Simulation summary

PbSb2Te4 (space group R-3m) | HSE06+D3 | calculated band gap Eg: 0.4 eV
TaRhSi (space group Pnma) | r²SCAN | ΔEf: -0.9 eV per atom